First-principles data

r2SCAN meta-GGA gives Cl at the P position (Cl_P) in TiPt₅P in P4/mmm, #123 (1 in 4) an average DOS within approximately ±0.4 eV of the Fermi level of 0.479 states/eV per atom. DFT (PBEsol) predicts that Ca at the Rb position (Ca_Rb) in RbTe in Pbam, #55 (1 in 16) has a ΔE_sub of -0.08 eV. r2SCAN meta-GGA gives Zn substituting for Ag in MgAg2SiTe4 in I-42m (1 in 8) a cell length a of 6.339 Å, a lattice parameter c of 12.46 Å, an avg. dopant–NN distance (4 neighbors) of 2.676 Å and a relative change in mean atomic volume of 0.020 %. r²SCAN+rVV10 gives a neutral vacancy on the Zn sublattice (V_Zn) in Ca₂Cu₃Zn in Fmmm, #69 (36-atom cell, from the pure elements) (remark: doubtful: it includes the strain energy of another functional's geometry) an E_form of 0.96 eV.